First-principles data

| Compound | Symmetry | Method | Elastic Debye temperature θ_D [K] |
|---|---|---|---|
| Ra2LuBiO6 | Fm-3m, No. 225 | DFT-r2SCAN | 381.5 |